Calculated properties

Formula & Symmetry & System & Method & Remark & Result \\
\hline
HgCdTe2 & R3m & (11-20) surface & DFT-r2SCAN & on (11−20), next to Hg and Te & r2SCAN activation energy for H₂ dissociation from the gas phase 1.262 eV; H₂ dissociated-state energy with the fragments next to each other (r2SCAN meta-GGA) 1.01 eV; r2SCAN TS energy for H₂ dissociation relative to the gas-phase molecule and clean surface 1.26 eV \\
TiNiSi-type MnCoSi & - & (101) surface plane & DFT-r2SCAN & on (101), nearest to Co & r2SCAN activation energy for H₂ dissociation from the gas phase 0.099 eV; r2SCAN TS energy for H₂ dissociation relative to the gas-phase molecule and clean surface 0.10 eV \\
Bi5 S7 & C2/m & (001) surface plane & DFT-r2SCAN & on the first side of (001), next to Bi and S & r2SCAN activation energy for H₂ dissociation from the gas phase 1.093 eV; H₂ dissociated-state energy with the fragments next to each other (r2SCAN meta-GGA) 0.93 eV; r2SCAN TS energy for H₂ dissociation relative to the gas-phase molecule and clean surface 1.09 eV \\
Co1 Te2 Th3 & C2/m & (101̄) surface plane & DFT-r2SCAN & on (10−1), with the saddle 0.17 eV below the gas & r2SCAN activation energy for H₂ dissociation from the gas phase 0 eV \\
O10 Sr4 Ta3 & I4/mmm & (001) surface plane & DFT-r2SCAN & on (001), next to O and Sr & r2SCAN activation energy for H₂ dissociation from the gas phase 0.275 eV; H₂ dissociated-state energy with the fragments next to each other (r2SCAN meta-GGA) 0.23 eV; r2SCAN TS energy for H₂ dissociation relative to the gas-phase molecule and clean surface 0.28 eV \\
antiperovskite Mn₃ZnN & Pm3̄m & (100) surface plane & DFT-r2SCAN & on the MnZn side of (100), next to Mn & r2SCAN activation energy for H₂ dissociation from the gas phase 0.171 eV; r2SCAN TS energy for H₂ dissociation relative to the gas-phase molecule and clean surface 0.17 eV \\
NbSb2 & C2/m & (010) surface & DFT-r2SCAN & on (010), next to Nb & r2SCAN activation energy for H₂ dissociation from the gas phase 0.145 eV; activation barrier Ea for H₂(ads) dissociation calculated with the r2SCAN functional 0.62 eV; r2SCAN TS energy for H₂ dissociation relative to the gas-phase molecule and clean surface 0.14 eV; H₂ dissociated-state energy with the fragments next to each other (r2SCAN meta-GGA) 0.05 eV \\
Sc3ZnO & Pm-3m & (100) surface & DFT-r2SCAN & on the Sc2O side of (100), with the saddle 0.14 eV below the gas & r2SCAN activation energy for H₂ dissociation from the gas phase 0 eV \\
Zr5N2 & C2/c & (112) surface & the study of a molecule's splitting in DFT (r2SCAN, on a path from the gas that only a learned potential relaxed) & on (112) & r2SCAN activation energy for H₂ dissociation from the gas phase 0 eV \\
beta-PrZnPO & R3̄m & (0001) surface plane & DFT-r2SCAN & on (0001), next to P and Zn & r2SCAN activation energy for H₂ dissociation from the gas phase 1.098 eV; H₂ dissociated-state energy with the fragments next to each other (r2SCAN meta-GGA) 0.93 eV; r2SCAN TS energy for H₂ dissociation relative to the gas-phase molecule and clean surface 1.10 eV \\
K2SnS2 & P21/c & (100) surface & DFT-r2SCAN & on (100), nearest to S and Sn & r2SCAN activation energy for H₂ dissociation from the gas phase 1.297 eV; r2SCAN TS energy for H₂ dissociation relative to the gas-phase molecule and clean surface 1.30 eV \\
Ge2 Ni1 Pt1 & P2₁/m & (011) surface plane & DFT-r2SCAN & on (011), next to Ni and Pt & r2SCAN activation energy for H₂ dissociation from the gas phase 0.34 eV; r2SCAN TS energy for H₂ dissociation relative to the gas-phase molecule and clean surface 0.34 eV \\
KMgBi & P4/nmm & (100) surface & DFT-r2SCAN & on (100), next to Bi, K and Mg & r2SCAN activation energy for H₂ dissociation from the gas phase 0.752 eV; activation barrier Ea for H₂(ads) dissociation calculated with the r2SCAN functional 0.82 eV; r2SCAN TS energy for H₂ dissociation relative to the gas-phase molecule and clean surface 0.75 eV; H₂ dissociated-state energy with the fragments next to each other (r2SCAN meta-GGA) 0.36 eV \\
Sb2 Se2 Te1 & R3m & (112̄0) surface plane & DFT-r2SCAN & on (11−20), next to Sb and Se & r2SCAN activation energy for H₂ dissociation from the gas phase 0.984 eV; r2SCAN TS energy for H₂ dissociation relative to the gas-phase molecule and clean surface 0.98 eV \\
Bi2 Cs1 Tl4 & Cmmm & (110) surface plane & DFT-r2SCAN & on (110), next to Bi, Cs and Tl & r2SCAN activation energy for H₂ dissociation from the gas phase 1.36 eV; H₂ dissociated-state energy with the fragments next to each other (r2SCAN meta-GGA) 1.22 eV; r2SCAN TS energy for H₂ dissociation relative to the gas-phase molecule and clean surface 1.36 eV \\
ordered In₀.₇₅Al₀.₂₅P & P4̄3m & (100) surface plane & DFT-r2SCAN & on (100), next to In and P & r2SCAN activation energy for H₂ dissociation from the gas phase 0.601 eV; H₂ dissociated-state energy with the fragments next to each other (r2SCAN meta-GGA) -0.43 eV; r2SCAN TS energy for H₂ dissociation relative to the gas-phase molecule and clean surface 0.60 eV \\
Hf3 N4 Y1 & R3̄m & (011̄8) surface plane & DFT-r2SCAN & on (01−18), next to Hf & r2SCAN activation energy for H₂ dissociation from the gas phase 0.224 eV; activation barrier Ea for H₂(ads) dissociation calculated with the r2SCAN functional 0.33 eV; r2SCAN TS energy for H₂ dissociation relative to the gas-phase molecule and clean surface 0.22 eV; H₂ dissociated-state energy with the fragments next to each other (r2SCAN meta-GGA) -1.16 eV \\
As1 Sc4 Te3 & P6₃/mmc & (101̄0) surface plane & DFT-r2SCAN & on (10−10), with the saddle 0.03 eV below the gas & r2SCAN activation energy for H₂ dissociation from the gas phase 0 eV \\
Co1 Cu2 O5 & C2/c & (101̄) surface plane & DFT-r2SCAN & on (10−1), nearest to O & r2SCAN activation energy for H₂ dissociation from the gas phase 0.347 eV; r2SCAN TS energy for H₂ dissociation relative to the gas-phase molecule and clean surface 0.35 eV \\
ordered Hg₀.₇₅Cd₀.₂₅Te & P4̄3m & (100) surface plane & DFT-r2SCAN & on (100), nearest to Hg and Te & r2SCAN activation energy for H₂ dissociation from the gas phase 1.563 eV; H₂ dissociated-state energy with the fragments next to each other (r2SCAN meta-GGA) 0.97 eV; r2SCAN TS energy for H₂ dissociation relative to the gas-phase molecule and clean surface 1.56 eV \\
Cu2 In5 Zr4 & P2/m & (100) surface plane & DFT-r2SCAN & on the first side of (100), with the saddle 0.07 eV below the gas & r2SCAN activation energy for H₂ dissociation from the gas phase 0 eV \\
O2 Sc1 Sn1 & R3̄m & (011̄8) surface plane & DFT-r2SCAN & on (01−18), nearest to O and Sn & r2SCAN activation energy for H₂ dissociation from the gas phase 0.441 eV; activation barrier Ea for H₂(ads) dissociation calculated with the r2SCAN functional 0.55 eV; r2SCAN TS energy for H₂ dissociation relative to the gas-phase molecule and clean surface 0.44 eV \\
Fe8 Ga1 & R3̄ & (101̄1) surface plane & DFT-r2SCAN & on (10−11), with the saddle 0.16 eV below the gas & r2SCAN activation energy for H₂ dissociation from the gas phase 0 eV \\
N1 Sc1 Zr3 & Pm3̄m & (100) surface plane & the study of a molecule's splitting in DFT (r2SCAN, on a path from the gas that only a learned potential relaxed) & on the ScZr side of (100) & r2SCAN activation energy for H₂ dissociation from the gas phase 0 eV \\